crystal & space group & theory & r2SCAN gap with SOC [eV] \\
\hline
Ba3PdAl10O20 & C2/m & r²SCAN + SOC & 2.55 \\
CaCu2(P2O7)2 & P-1 & r²SCAN + SOC & 0.86 \\